crystal	system	method	remark	result
isolated slab with 6 metal-atom layers built from bulk ferroelectric Pca21 ZrO$_{2}$ in the (001) orientation	polar c direction, ε$_{∥}$ = +1.5% (biaxial), each 27 Å² cell carrying 1 extra OH⁻ on its positive surface and 1 extra H⁺ on its negative surface	r2SCAN+rVV10	not checked against measurements; sensitive to the arrangement of H; the k-mesh can miss a band edge	E$_{vac}$ − E$_{CBM}$(bulk) at the positive polar face 2.43 eV; bulk-referenced electron affinity (negative polarization face) 2.22 eV
isolated slab with 12 metal-atom layers built from bulk ferroelectric Pca21 HfO$_{2}$ in the (110) orientation	bulk P ∥ c, clean slab	r2SCAN+rVV10	not checked against measurements; the k-mesh can miss a band edge	bulk-referenced electron affinity (average of the two surfaces) 1.25 eV
a free-standing (001) film of 6 cation layers cut from polar orthorhombic (Pca21) Hf0.5Zr0.5O2	polar axis c, Hf and Zr in alternate planes, 1×2 cell, with 1 × (O²⁻ added on the positive face and O²⁻ taken off on the negative face) per 53 Å² cell	r2SCAN+rVV10	not checked against measurements; it may have no barrier to the lower form; only metastable; the k-mesh can miss a band edge	E$_{vac}$ − E$_{CBM}$(bulk) at the positive polar face 2.93 eV; bulk-referenced electron affinity (negative polarization face) 3.56 eV
free-standing (01-11) film of 6 cation layers cut from hexagonal (P-3m1) La2O3	bare slab, lateral cell dimensions optimized, areas based on the original cut, indices in the 3.9 × 3.9 × 6.1 Å basis	one-shot HSE06 on r2SCAN+rVV10 orbitals and geometries	not checked against measurements; the k-mesh can miss a band edge	bulk-referenced electron affinity (average of the two surfaces) 0.55 eV